First-principles data

## vacancy-compensated Ga-doped Hf0.5Zr0.5O2 in the antipolar Pbca structure, 6.25% Ga on cation sites, 1.56% V_O on O sites, clamped to the polar phase's (111) plane at +1% biaxial strain, in its own lowest orientation, one quasi-random Hf15Zr15Ga2O63 cell
r2SCAN+rVV10 results
mean Bader charge of Ga: 2.00 e
mean Bader charge of Hf: 2.73 e
mean Bader charge of Zr: 2.68 e
mean Bader charge of O: -1.35 e